First-principles data

strontiofluorite (strontium fluoride), +2% biaxial strain parallel to (110) by LDA (remark: without LO-TO splitting) → maximum zone-center phonon frequency (no LO-TO splitting) 298 cm-1; vs lab value: unstrained SrF2 (fluorite, Fm-3m): highest zone-centre phonon 383 cm⁻¹ (300 K)
As2BiGa3 (I-4m2) by PET-OMAD-S+D3(BJ) (machine-learned potential) → bulk modulus B_0 57 GPa